First-principles data

A neutral Mg vacancy in MgZrRhCu in F-43m (32-atom cell) was studied in r2SCAN, where its avg. 1NN radial relaxation around the defect (+ outward, − inward) equals 0.006 Å and its max. displacement of host atoms equals 0.044 Å.

A neutral Hf vacancy (site 2 of 3) in Hf3Zr3CN5 in Pmm2 (24-atom cell) was studied in r2SCAN, where its avg. 1NN radial relaxation around the defect (+ outward, − inward) equals 0.123 Å and its max. displacement of host atoms equals 0.146 Å.

Neutral V_Zn in In2 La1 Mg1 Zn1 in #119 (25-atom cell) was studied in r2SCAN, where its avg. 1NN radial relaxation around the defect (+ outward, − inward) equals -0.152 Å and its max. displacement of host atoms equals 0.176 Å.

Neutral Zn_Mg (next to 4 S) in Mg3 S5 Se1 Zn3 in #8 (36-atom cell) was studied in HSE06, where its avg. 1NN radial relaxation around the defect (+ outward, − inward) equals -0.072 Å and its max. displacement of host atoms equals 0.078 Å.

Within r2SCAN, neutral Bi_Cd (next to 6 S) in Bi1 Cd1 Cl1 S2 in #12 (30-atom cell) is found to have an avg. 1NN radial relaxation around the defect (+ outward, − inward) of 0.087 Å and a max. displacement of host atoms of 0.143 Å.

A neutral P vacancy (site 1 of 2) in In6N2P3As in Cm (36-atom cell) was studied in r2SCAN, where its avg. 1NN radial relaxation around the defect (+ outward, − inward) equals -0.195 Å and its max. displacement of host atoms equals 0.451 Å.

Neutral V_O (site 3 of 4) in Al4 Ba1 O7 in #15 (48-atom cell) was studied in HSE06, where its avg. 1NN radial relaxation around the defect (+ outward, − inward) equals -0.210 Å and its max. displacement of host atoms equals 0.244 Å.

Neutral V_Ir (site 2 of 3) in Ir3 Ti4 in #2 (28-atom cell) was studied in r2SCAN, where its avg. 1NN radial relaxation around the defect (+ outward, − inward) equals -0.034 Å and its max. displacement of host atoms equals 0.169 Å.